Q: What does r2SCAN+rVV10 give for AsSb4Te7 in P-3m1?
A: The ΔEf is -0.1 eV atom⁻¹.

Task: estimate the r2SCAN+rVV10 result for L12 Al3Nb.
Answer: ΔEf -0.3 eV atom⁻¹
In the lab, Al3Nb (I4/mmm) shows a formation enthalpy of -28.4 kcal/mol, or -0.308 eV/atom (298 K).

Q: What does r²SCAN give for Mo3Ti2 in R-3m?
A: The ΔEf is -0.1 eV atom⁻¹.

Task: estimate the r²SCAN result for CuNi2Si4 in R-3m.
Answer: ΔEf -0.3 eV atom⁻¹